Computed values

When a barium-on-tungsten substitution (Ba(W)) in 2H-WS₂ is calculated with DFT-HSE06, the distance from the Ba atom to its nearest neighbour, S (charge 0) is 2.64 Å, the displacement of the Ba atom from the lattice site (charge 0) is 0.76 Å, the distance from the Ba atom to its nearest neighbour, S (charge -1) is 2.66 Å and the displacement of the Ba atom from the lattice site (charge -1) is 0.59 Å.
We ran r2SCAN+rVV10 on a barium-on-molybdenum substitution (Ba(Mo)) in 2H-MoS₂ (P6₃/mmc, no. 194) (remark: this charge state isn't settled) and found that its distance from the Ba atom to its nearest neighbour, S (charge 0) is 2.65 Å, its displacement of the Ba atom from the lattice site (charge 0) is 0.87 Å, its distance from the Ba atom to its nearest neighbour, S (charge -1) is 2.66 Å, its displacement of the Ba atom from the lattice site (charge -1) is 0.71 Å, its distance from the Ba atom to its nearest neighbour, S (charge -3) is 2.76 Å and its displacement of the Ba atom from the lattice site (charge -3) is 0.06 Å.